DFT results

Crystal & Symmetry & System & Functional & Remark & Surface formation energy [J m⁻²] \\
\hline
Y2Pd12Ge7 & #147 & (21-30) facet & r2SCAN & - & 1.33 \\
Ag3NiF6 & P21/c & (011) surface & r2SCAN & perhaps lowered by a distortion & 0.50 \\
pyrazine (C4H4N2) & - & (1 0 1) facet & r2SCAN+rVV10 & - & 0.13 \\
NdP5 & #11 & (1 0 1) facet & r2SCAN & - & 0.80 \\
oxide argyrodite Li6O(PO4)Br & - & (3 3 1) facet & r2SCAN & - & 0.70 \\
Fe3Pd13 & #38 & (1 0 0) facet & r2SCAN & - & 1.76 \\
LiAgGaF5 & #15 & (0 0 1) facet & r2SCAN & - & 0.55 \\
Ti3NiO & #63 & (1 3 1) facet, NM calculation & PBEsol & - & 2.17 \\
Tb2W2C3 & #12 & (3 1 -1) facet & r2SCAN & - & 1.65 \\
Mg5Se4S & #166 & (10-17) facet & r2SCAN+rVV10 & - & 0.65 \\
HfCuSiAs & P4/nmm & (112) surface & r2SCAN & - & 1.41 \\
Ni2Ge & #194 & (21-30) facet, NM calculation & r2SCAN & - & 1.57 \\
D019 Mg3Al & - & (10-10) facet & r2SCAN & - & 0.69 \\
Na3OCl & Pm-3m & (110) surface & r2SCAN & - & 0.55 \\
pyrite-type MgTe2 & #205 & (2 0 1) facet & r2SCAN+rVV10 & - & 0.56 \\
ScCo4Ge6 & #121 & (1 1 1) facet, NM calculation & r2SCAN & - & 1.41 \\
AcBiSe & I4/mmm & (112) surface & r2SCAN+rVV10 & - & 0.72 \\
ScFe3B2 & #191 & (21-30) facet & r2SCAN & - & 2.30 \\
V3P & #86 & (2 1 0) facet & r2SCAN & - & 2.54 \\
half-Heusler LiMgN & - & (3 3 1) facet & r2SCAN & may be polar & 1.39 \\
MgNi2Si2 & Cmcm & (112) surface, no spin & r2SCAN & - & 1.26 \\
Y12Ni6Pb & Im-3 & (111) surface & r2SCAN & - & 1.14 \\
YScO2(O2) & Cm & (11-1) surface & r2SCAN & - & 0.91 \\
chalcopyrite LiInSe2 & I-42d & (110) surface & r2SCAN & - & 0.46 \\